Calculated properties

diamond-cubic Ge (Fd-3m), Bi on Ge's site next to P on Ge's site, at the measured lattice, charge 0, C3v symmetry by PBEsol → mean distance from P to 3 Ge neighbours (for the defect's P, 64-site cell, one k-point) 2.372 Å